DFT results

a-InGaZnO4 at a low density of 5.53 g/cm³, O atom (bonded to 3 Ga; 2.45 Å from the defect) at an O vacancy (charge +2; the missing O was bonded to 3 Ga and 1 Zn; nearest metals Ga at 2.1 Å, Zn at 2.3 Å, Ga at 2.4 Å, Ga at 2.4 Å and Ga at 3.1 Å)
functional: DFT-r2SCAN
remark: such values missed their lab check; a learned potential made the glass
¹⁷O quadrupolar coupling constant C_Q: 5.68 MHz
electric field gradient asymmetry parameter: 0.56